DFT results

Task: estimate the r²SCAN with HSE06 band edges result for crystalline NbTiC2 on amorphous HfSiO4 (remark: a learned potential made the glass; doubtful).
Answer: p-type barrier height 4.349 eV

Q: What does r²SCAN with HSE06 band edges give for W3Os on amorphous ZrO2 (remark: a learned potential made the glass; doubtful)?
A: The p-type barrier height is 3.743 eV.